Simulation summary

Compound  Space group  Case  Theory  Remark  Result
β-trisilicon tetranitride  -  technetium-for-silicon substitution (Tc_Si), spin-polarized, total moment 3 μB at charge state -4 and 2 μB at charge state -5  r2SCAN  one charge is never the lowest (negative U); an unsure charge correction; such values missed their lab check  structural relaxation energy of the q = -4 state from the atomic positions of the q = -5 state 0.61 eV; electron–phonon coupling strength (Huang–Rhys factor) in charge state -4, from the geometry of charge state -5 12; effective harmonic phonon energy of the q = -4 potential energy curve in the -4/-5 configuration coordinate diagram 37 meV; structural relaxation energy of the q = -5 state from the atomic positions of the q = -4 state 0.63 eV; electron–phonon coupling strength (Huang–Rhys factor) in charge state -5, from the geometry of charge state -4 12; effective harmonic phonon energy of the q = -5 potential energy curve in the -4/-5 configuration coordinate diagram 40 meV
indium gallium zinc oxide  No. 10  hafnium-fluorine pair (Hf_In–F_i), cation-ordered structure, In site coordinated by 6 O, average distance 2.19 Å, total magnetic moment 0 μB for q = +2 and 1 μB for q = +1  HISS  the same atoms are lower as another defect; a lower electronic state was found; such values missed their lab check  structural relaxation energy of the q = +2 state from the atomic positions of the q = +1 state 2.48 eV; electron–phonon coupling strength (Huang–Rhys factor) in charge state +2, from the geometry of charge state +1 49; effective harmonic phonon energy of the q = +2 potential energy curve in the +2/+1 configuration coordinate diagram 49 meV; effective harmonic phonon energy of the q = +1 potential energy curve in the +2/+1 configuration coordinate diagram 34 meV
alpha-quartz SiO2  P3221  C on Si's site next to a vacancy of O, net spin 0 μB at charge -2 and 1 μB at charge -3, in a metastable form at charge -2  HISS  it has rearranged away from the named sites; an unsure charge correction; such values missed their lab check  structural relaxation energy of the q = -2 state from the atomic positions of the q = -3 state 2.78 eV
α-aluminum(III) oxide  -  tungsten-for-aluminum substitution (W_Al), spin-polarized, total moment 3 μB at charge state 0 and 2 μB at charge state -1  HISS  a lower electronic state was found; a lower state was found; such values missed their lab check  structural relaxation energy of the q = 0 state from the atomic positions of the q = -1 state 1.42 eV; electron–phonon coupling strength (Huang–Rhys factor) in charge state 0, from the geometry of charge state -1 25; effective harmonic phonon energy of the q = 0 potential energy curve in the 0/-1 configuration coordinate diagram 48 meV; structural relaxation energy of the q = -1 state from the atomic positions of the q = 0 state 1.23 eV; electron–phonon coupling strength (Huang–Rhys factor) in charge state -1, from the geometry of charge state 0 22; effective harmonic phonon energy of the q = -1 potential energy curve in the 0/-1 configuration coordinate diagram 45 meV
elemental silicon  -  silicon self-interstitial (Si_i), total magnetic moment 1 μB for q = +1 and 0 μB for q = 0, metastable configuration at q = +1  HISS  one charge is never the lowest (negative U); such values missed their lab check  structural relaxation energy of the q = +1 state from the atomic positions of the q = 0 state 0.35 eV; structural relaxation energy of the q = 0 state from the atomic positions of the q = +1 state 0.40 eV
rutile germanium(IV) oxide  No. 136  nickel-for-germanium substitution (Ni_Ge), spin-polarized, total moment 0 μB at charge state 0 and 1 μB at charge state -1  r2SCAN  such values missed their lab check  structural relaxation energy of the q = 0 state from the atomic positions of the q = -1 state 0.82 eV; electron–phonon coupling strength (Huang–Rhys factor) in charge state 0, from the geometry of charge state -1 12; effective harmonic phonon energy of the q = 0 potential energy curve in the 0/-1 configuration coordinate diagram 60 meV; structural relaxation energy of the q = -1 state from the atomic positions of the q = 0 state 0.88 eV; electron–phonon coupling strength (Huang–Rhys factor) in charge state -1, from the geometry of charge state 0 13; effective harmonic phonon energy of the q = -1 potential energy curve in the 0/-1 configuration coordinate diagram 62 meV
diamond (carbon)  -  substitutional oxygen dopant (O_C), spin-polarized, total moment 0 μB at charge state 0 and 1 μB at charge state -1  r2SCAN  the spin is unsure; may be a broken-symmetry spin state; such values missed their lab check  structural relaxation energy of the q = 0 state from the atomic positions of the q = -1 state 0.11 eV; electron–phonon coupling strength (Huang–Rhys factor) in charge state 0, from the geometry of charge state -1 1.5; effective harmonic phonon energy of the q = 0 potential energy curve in the 0/-1 configuration coordinate diagram 74 meV; structural relaxation energy of the q = -1 state from the atomic positions of the q = 0 state 0.09 eV; electron–phonon coupling strength (Huang–Rhys factor) in charge state -1, from the geometry of charge state 0 1.3; effective harmonic phonon energy of the q = -1 potential energy curve in the 0/-1 configuration coordinate diagram 67 meV
aluminium nitride  -  chlorine-for-nitrogen substitution (Cl_N), spin-polarized, total moment 0 μB at charge state +2 and 1 μB at charge state +1  DD-r2SCAN  such values missed their lab check  structural relaxation energy of the q = +2 state from the atomic positions of the q = +1 state 1.48 eV; electron–phonon coupling strength (Huang–Rhys factor) in charge state +2, from the geometry of charge state +1 25; effective harmonic phonon energy of the q = +2 potential energy curve in the +2/+1 configuration coordinate diagram 54 meV; effective harmonic phonon energy of the q = +1 potential energy curve in the +2/+1 configuration coordinate diagram 58 meV; photoluminescence linewidth at 0 K for recombination of a valence-band hole with the defect in charge state +1 0.70 eV
4H-carborundum  No. 186  germanium-sulfur pair (Ge_Si–S_C), at h-C and h-Si lattice sites, total magnetization 1 μB for q = +1 and 0 μB for q = 0  DD-r2SCAN  the pair isn't bound at some charges; such values missed their lab check  structural relaxation energy of the q = +1 state from the atomic positions of the q = 0 state 0.61 eV; electron–phonon coupling strength (Huang–Rhys factor) in charge state +1, from the geometry of charge state 0 11; effective harmonic phonon energy of the q = +1 potential energy curve in the +1/0 configuration coordinate diagram 53 meV; structural relaxation energy of the q = 0 state from the atomic positions of the q = +1 state 0.40 eV; electron–phonon coupling strength (Huang–Rhys factor) in charge state 0, from the geometry of charge state +1 6.6; effective harmonic phonon energy of the q = 0 potential energy curve in the +1/0 configuration coordinate diagram 53 meV
ferroelectric orthorhombic hafnium(IV) oxide  -  aluminum-for-hafnium substitution (Al_Hf), spin-polarized, total moment 2 μB at charge state +1 and 1 μB at charge state 0  DD-r2SCAN  the same atoms are lower as another defect; from an extrapolated curve; such values missed their lab check  structural relaxation energy of the q = +1 state from the atomic positions of the q = 0 state 1.23 eV; electron–phonon coupling strength (Huang–Rhys factor) in charge state +1, from the geometry of charge state 0 37
hafnium zirconate  No. 7  lanthanum-vacancy pair (La_Zr–V_O), O site, 1 Hf + 2 Zr neighbours at a mean 2.11 Å, net moment 0 μB at charge -1 and 1 μB at charge -2  r2SCAN  one charge is never the lowest (negative U); from an extrapolated curve; such values missed their lab check  structural relaxation energy of the q = -2 state from the atomic positions of the q = -1 state 0.68 eV; electron–phonon coupling strength (Huang–Rhys factor) in charge state -2, from the geometry of charge state -1 18
HfSiO4  I41/amd  Cu on Hf's site, net spin 4 μB at charge +1 and 3 μB at charge 0  DD-r2SCAN  the same atoms are lower as another defect; the spin is unsure; such values missed their lab check  structural relaxation energy of the q = +1 state from the atomic positions of the q = 0 state 1.33 eV; electron–phonon coupling strength (Huang–Rhys factor) in charge state +1, from the geometry of charge state 0 38; effective harmonic phonon energy of the q = +1 potential energy curve in the +1/0 configuration coordinate diagram 30 meV; structural relaxation energy of the q = 0 state from the atomic positions of the q = +1 state 1.41 eV; electron–phonon coupling strength (Huang–Rhys factor) in charge state 0, from the geometry of charge state +1 39; effective harmonic phonon energy of the q = 0 potential energy curve in the +1/0 configuration coordinate diagram 31 meV
gallium mononitride  -  indium-nitrogen pair (In_Ga–N_i), total magnetic moment 2 μB for q = +1 and 1 μB for q = 0, metastable configuration at q = 0  r2SCAN  the pair isn't bound at some charges; such values missed their lab check  structural relaxation energy of the q = +1 state from the atomic positions of the q = 0 state 1.09 eV; electron–phonon coupling strength (Huang–Rhys factor) in charge state +1, from the geometry of charge state 0 31; effective harmonic phonon energy of the q = +1 potential energy curve in the +1/0 configuration coordinate diagram 32 meV; structural relaxation energy of the q = 0 state from the atomic positions of the q = +1 state 0.82 eV; electron–phonon coupling strength (Huang–Rhys factor) in charge state 0, from the geometry of charge state +1 19; effective harmonic phonon energy of the q = 0 potential energy curve in the +1/0 configuration coordinate diagram 39 meV
rutile (titanium(IV) oxide)  -  osmium-for-titanium substitution (Os_Ti), spin-polarized, total moment 2 μB at charge state +2 and 3 μB at charge state +1  DD-r2SCAN  depends on the cell's size; such values missed their lab check  structural relaxation energy of the q = +2 state from the atomic positions of the q = +1 state 0.76 eV; electron–phonon coupling strength (Huang–Rhys factor) in charge state +2, from the geometry of charge state +1 14; effective harmonic phonon energy of the q = +2 potential energy curve in the +2/+1 configuration coordinate diagram 45 meV; structural relaxation energy of the q = +1 state from the atomic positions of the q = +2 state 0.84 eV; electron–phonon coupling strength (Huang–Rhys factor) in charge state +1, from the geometry of charge state +2 16; effective harmonic phonon energy of the q = +1 potential energy curve in the +2/+1 configuration coordinate diagram 46 meV
Si2N2O  Cmc21  O on N's site, net spin 0 μB at charge +1 and 1 μB at charge 0  r2SCAN  one charge is never the lowest (negative U); such values missed their lab check  structural relaxation energy of the q = +1 state from the atomic positions of the q = 0 state 2.91 eV
monoclinic zirconium(IV) oxide  -  gallium-for-zirconium substitution (Ga_Zr), total magnetic moment 2 μB for q = +1 and 1 μB for q = 0, metastable configuration at q = 0  DD-r2SCAN  the same atoms are lower as another defect; from an extrapolated curve; such values missed their lab check  structural relaxation energy of the q = +1 state from the atomic positions of the q = 0 state 1.34 eV; electron–phonon coupling strength (Huang–Rhys factor) in charge state +1, from the geometry of charge state 0 40
zinc monoxide  -  nitrogen-vacancy pair (N_O–V_Zn), spin-polarized, total moment 1 μB at charge state +2 and 2 μB at charge state +1  r2SCAN  one charge is never the lowest (negative U); the same atoms are lower as another defect; it has rearranged away from the named sites; from an extrapolated curve; such values missed their lab check  structural relaxation energy of the q = +2 state from the atomic positions of the q = +1 state 1.45 eV; structural relaxation energy of the q = +1 state from the atomic positions of the q = +2 state 2.71 eV
tetragonal SrTiO3  I4/mcm  Ir on Ti's site, net spin 1 μB at charge 0 and 0 μB at charge -1  HISS  depends on the cell's size; may include a distortion of the host itself; such values missed their lab check  structural relaxation energy of the q = 0 state from the atomic positions of the q = -1 state 0.91 eV; electron–phonon coupling strength (Huang–Rhys factor) in charge state 0, from the geometry of charge state -1 19; effective harmonic phonon energy of the q = 0 potential energy curve in the 0/-1 configuration coordinate diagram 37 meV; structural relaxation energy of the q = -1 state from the atomic positions of the q = 0 state 0.90 eV; electron–phonon coupling strength (Huang–Rhys factor) in charge state -1, from the geometry of charge state 0 18; effective harmonic phonon energy of the q = -1 potential energy curve in the 0/-1 configuration coordinate diagram 39 meV
cubic yttrium sesquioxide  No. 206  yttrium vacancy (V_Y), Y site surrounded by 6 O atoms averaging 2.28 Å away, m_tot(q = +1) = 2 μB, m_tot(q = 0) = 1 μB  DD-r2SCAN  such values missed their lab check  structural relaxation energy of the q = +1 state from the atomic positions of the q = 0 state 1.23 eV; electron–phonon coupling strength (Huang–Rhys factor) in charge state +1, from the geometry of charge state 0 32; effective harmonic phonon energy of the q = +1 potential energy curve in the +1/0 configuration coordinate diagram 34 meV; structural relaxation energy of the q = 0 state from the atomic positions of the q = +1 state 1.40 eV; electron–phonon coupling strength (Huang–Rhys factor) in charge state 0, from the geometry of charge state +1 34; effective harmonic phonon energy of the q = 0 potential energy curve in the +1/0 configuration coordinate diagram 37 meV
germanium  -  aluminum-sulfur pair (Al_Ge–S_Ge), spin-polarized, total moment 1 μB at charge state 0 and 0 μB at charge state -1  HSE06  it has rearranged away from the named sites; from an extrapolated curve; such values missed their lab check  structural relaxation energy of the q = 0 state from the atomic positions of the q = -1 state 0.64 eV
c-boron nitride  -  nickel-for-boron substitution (Ni_B), spin-polarized, total moment 2 μB at charge state -1 and 1 μB at charge state -2  r2SCAN  such values missed their lab check  structural relaxation energy of the q = -1 state from the atomic positions of the q = -2 state 0.44 eV; electron–phonon coupling strength (Huang–Rhys factor) in charge state -1, from the geometry of charge state -2 5.1; effective harmonic phonon energy of the q = -1 potential energy curve in the -1/-2 configuration coordinate diagram 70 meV; structural relaxation energy of the q = -2 state from the atomic positions of the q = -1 state 0.42 eV; electron–phonon coupling strength (Huang–Rhys factor) in charge state -2, from the geometry of charge state -1 4.9; effective harmonic phonon energy of the q = -2 potential energy curve in the -1/-2 configuration coordinate diagram 67 meV
indium monophosphide  -  indium self-interstitial (In_i), spin-polarized, total moment 1 μB at charge state +2 and 0 μB at charge state +1  HISS  such values missed their lab check  structural relaxation energy of the q = +2 state from the atomic positions of the q = +1 state 0.23 eV; electron–phonon coupling strength (Huang–Rhys factor) in charge state +2, from the geometry of charge state +1 8.8; effective harmonic phonon energy of the q = +2 potential energy curve in the +2/+1 configuration coordinate diagram 25 meV; structural relaxation energy of the q = +1 state from the atomic positions of the q = +2 state 0.20 eV; electron–phonon coupling strength (Huang–Rhys factor) in charge state +1, from the geometry of charge state +2 7.7; effective harmonic phonon energy of the q = +1 potential energy curve in the +2/+1 configuration coordinate diagram 24 meV
Cu2O  Pn-3m  Zn on Cu's site, net spin 0 μB at charge +1 and 1 μB at charge 0  HSE06  such values missed their lab check  structural relaxation energy of the q = +1 state from the atomic positions of the q = 0 state 0.34 eV; electron–phonon coupling strength (Huang–Rhys factor) in charge state +1, from the geometry of charge state 0 41; effective harmonic phonon energy of the q = +1 potential energy curve in the +1/0 configuration coordinate diagram 7 meV; structural relaxation energy of the q = 0 state from the atomic positions of the q = +1 state 0.30 eV; electron–phonon coupling strength (Huang–Rhys factor) in charge state 0, from the geometry of charge state +1 20; effective harmonic phonon energy of the q = 0 potential energy curve in the +1/0 configuration coordinate diagram 13 meV
hexagonal lanthanum sesquioxide  No. 164  oxygen self-interstitial (O_i), spin-polarized, total moment 1 μB at charge state -1 and 0 μB at charge state -2  HISS  one charge is never the lowest (negative U); such values missed their lab check  structural relaxation energy of the q = -1 state from the atomic positions of the q = -2 state 1.34 eV; electron–phonon coupling strength (Huang–Rhys factor) in charge state -1, from the geometry of charge state -2 48; effective harmonic phonon energy of the q = -1 potential energy curve in the -1/-2 configuration coordinate diagram 24 meV; structural relaxation energy of the q = -2 state from the atomic positions of the q = -1 state 1.45 eV; electron–phonon coupling strength (Huang–Rhys factor) in charge state -2, from the geometry of charge state -1 51; effective harmonic phonon energy of the q = -2 potential energy curve in the -1/-2 configuration coordinate diagram 25 meV